PBEsol on r2SCAN geometries gives Al substituted at the Ti position in non-crystalline Ti₄₂C₁₇N₄₁ (site average) (remark: not checked against measurements; a learned potential made the glass) an E_sub with μ_Al and μ_Ti set to the bulk elements of 1.81 eV.
RPBE on rescaled rev-vdW-DF2 geometries gives Cl in place of one N atom in the top plane of the TiN(100) surface (Cl moves off-site on relaxation) (remark: the same calculation in rev-vdW-DF2 missed its lab check on pure metals; run without spin, though it may be magnetic) a substitution energy (Cl taken from gaseous HCl minus ½ H2, N returned to gaseous NH3 minus 3/2 H2) of -0.32 eV and an energy of the impurity at this site relative to the same kind of site 4.3 Å deep (negative means more stable here) of -4.73 eV.
rev-vdW-DF2 gives Cu in place of one Si atom in the top plane of the Si-terminated CoSi2(111) surface (remark: this method missed its lab check on pure metals; the thin clean slab is slightly more stable with its upper planes slid) a ΔE_sub (Cu from Cu(s), Si to Si(s)) of 1.41 eV and an energy of the impurity at this site relative to the same kind of site 6.1 Å deep (negative means more stable here) of 0.18 eV.
rev-vdW-DF2 predicts that one Pt atom filling a single Ru vacancy 4.3 Å beneath the Al-terminated (100) facet of RuAl (remark: this method missed its lab check on pure metals) has a ΔE_sub (Pt from Pt(s), Ru to Ru(s)) of -1.38 eV.
RPBE on r2SCAN geometries predicts that W substituted at the Ti position in non-crystalline Ti₄₂C₁₇N₄₁ (site average) (remark: not checked against measurements; a learned potential made the glass) has an E_sub with μ_W and μ_Ti set to the bulk elements of 2.24 eV.
rev-vdW-DF2 predicts that one F atom filling a single Ni vacancy 4.3 Å beneath the Al-terminated (100) facet of NiAl (F moves off-site on relaxation) (remark: this method missed its lab check on pure metals; the clean slab may be magnetic) has a substitutional defect formation energy E_f (F source: gaseous HF − ½ H₂, Ni sink: ferromagnetic solid Ni) of 1.43 eV.
r2SCAN+rVV10 on rescaled rev-vdW-DF2 geometries predicts that In in place of one Al atom in the top plane of the Al/Rh-terminated RhAl(110) surface (remark: the same calculation in rev-vdW-DF2 missed its lab check on pure metals) has a formation energy of substitutional In at the Al site relative to InH₃(g) − 3/2 H₂(g) and Al(s) of -1.75 eV and an energy of the impurity at this site relative to the same kind of site 4.3 Å deep (negative means more stable here) of -1.69 eV.
RPBE on rescaled rev-vdW-DF2 geometries predicts that Ru in place of one Cu atom 3.5 Å below the Al-terminated θ-CuAl2(001) surface (remark: the same calculation in rev-vdW-DF2 missed its lab check on pure metals) has a ΔE_sub (Ru from Ru(s), Cu to Cu(s)) of -1.04 eV.
r2SCAN+rVV10 on rescaled rev-vdW-DF2 geometries gives the Al-terminated Al₃Ta(110) slab with C substituted at one Al site 5.3 Å below the surface (C moves off-site on relaxation) (remark: the same calculation in rev-vdW-DF2 missed its lab check on pure metals) a substitutional incorporation energy (C supplied by gaseous CH₄ minus 2 H₂, displaced Al going to crystalline Al) of 4.27 eV.
RPBE on rescaled rev-vdW-DF2 geometries predicts that substitutional Pt at a lattice site 2.3 Å below the stepped Mo(321) surface (remark: the same calculation in rev-vdW-DF2 missed its lab check on pure metals) has a ΔE_sub (Pt from Pt(s), Mo to Mo(s)) of 0.70 eV and an energy of the impurity at this site relative to the same kind of site 4.0 Å deep (negative means more stable here) of 0.40 eV.
rev-vdW-DF2 predicts that As in place of one N atom 4.8 Å below the N-terminated ε-TaN(10-11) surface (remark: this method missed its lab check on pure metals) has a substitution energy (As taken from gaseous AsH3 minus 3/2 H2, N returned to gaseous NH3 minus 3/2 H2) of 4.67 eV.
RPBE on rescaled rev-vdW-DF2 geometries gives a single Cu-for-Co substitution 4.3 Å under the mixed Co–Si termination of CoSi(100) (remark: the same calculation in rev-vdW-DF2 missed its lab check on pure metals; the clean slab may be magnetic) an energy to replace one cobalt atom with copper, using solid copper and ferromagnetic solid cobalt as reservoirs of 1.22 eV.
BEEF-vdW on rescaled rev-vdW-DF2 geometries gives Rh(110) with one top-layer Rh atom replaced by C (C moves off-site on relaxation) (remark: the same calculation in rev-vdW-DF2 missed its lab check on pure metals) a substitutional incorporation energy (C supplied by gaseous CH₄ minus 2 H₂, displaced Rh going to crystalline Rh) of 1.89 eV and an energy of the impurity at this site relative to the same kind of site 5.2 Å deep (negative means more stable here) of -1.42 eV.
rev-vdW-DF2 gives Hf_Ir in Ir(100) (site depth 1.8 Å) (remark: this method missed its lab check on pure metals; the real surface reconstructs, unlike this one) a ΔE_sub (Hf from Hf(s), Ir to Ir(s)) of -2.68 eV and an energy of the impurity at this site relative to the same kind of site 3.8 Å deep (negative means more stable here) of -0.44 eV.
rev-vdW-DF2 predicts that the Si-terminated ZrSi₂(021) slab with F substituted at one Si site 5.3 Å below the surface (axes c < a < b) (remark: this method missed its lab check on pure metals) has a F-for-Si substitutional energy with μ(F) = E(HF, gas) − ½E(H₂, gas) and μ(Si) = E(solid Si) per atom of 1.66 eV.
r2SCAN+rVV10 on rescaled rev-vdW-DF2 geometries gives Sb in place of one Cu atom 3.7 Å below the Cu(110) surface (remark: the same calculation in rev-vdW-DF2 missed its lab check on pure metals) a formation energy of substitutional Sb at the Cu site relative to SbH₃(g) − 3/2 H₂(g) and Cu(s) of -0.61 eV.
r2SCAN+rVV10 on rescaled rev-vdW-DF2 geometries predicts that substitutional Pd at the Si site 2.5 Å below the Ni/Si-terminated NiSi(111) surface (axes chosen so that b < a < c) (remark: the same calculation in rev-vdW-DF2 missed its lab check on pure metals) has a ΔE_sub (Pd from Pd(s), Si to Si(s)) of 1.22 eV and an energy of the impurity at this site relative to the same kind of site 4.9 Å deep (negative means more stable here) of -0.23 eV.
rev-vdW-DF2 predicts that Ru in place of one Ni atom in the top plane of the Ni-terminated δ-Ni2Si(100) surface (axes b < a < c) (remark: this method missed its lab check on pure metals; the clean slab may be magnetic) has an energy to replace one nickel atom with ruthenium, using solid ruthenium and ferromagnetic solid nickel as reservoirs of 0.84 eV.
RPBE on r2SCAN geometries predicts that Mo substituted at the W position in non-crystalline W₅₀Si₂₀N₃₀ (site average) (remark: not checked against measurements; a learned potential made the glass) has an E_sub with μ_Mo and μ_W set to the bulk elements of -0.30 eV.
rev-vdW-DF2 predicts that one Mo atom filling a single Pt vacancy 1.0 Å beneath the Si-terminated (011) facet of PtSi (axes chosen so that b < a < c) (remark: this method missed its lab check on pure metals) has a ΔE_sub (Mo from Mo(s), Pt to Pt(s)) of 1.42 eV and an energy of the impurity at this site relative to the same kind of site 4.0 Å deep (negative means more stable here) of 0.54 eV.
rev-vdW-DF2 gives a single Sb-for-Al substitution 2.1 Å under the mixed Al–Co termination of CoAl(110) (remark: this method missed its lab check on pure metals) a formation energy of substitutional Sb at the Al site relative to SbH₃(g) − 3/2 H₂(g) and Al(s) of 0.25 eV and an energy of the impurity at this site relative to the same kind of site 4.1 Å deep (negative means more stable here) of -0.42 eV.
DFT (r2SCAN) predicts that Si substituted at the Mo position in non-crystalline MoN (site average) (remark: not checked against measurements; a learned potential made the glass) has an E_sub with μ_Si and μ_Mo set to the bulk elements of 0.49 eV.
DFT (r2SCAN) predicts that Al substituted at the Ta position in non-crystalline Ta₃₆Si₁₄N₅₀ (site average) (remark: not checked against measurements; a learned potential made the glass; only 1 site gave a value) has an E_sub with μ_Al and μ_Ta set to the bulk elements of -0.21 eV.
PBEsol on r2SCAN geometries gives Al substituted at the Ni position in non-crystalline Ni₅₀Ta₅₀ (site average) (remark: not checked against measurements; a learned potential made the glass; only 2 sites gave a value) an E_sub with μ_Al and μ_Ni set to the bulk elements of -0.03 eV.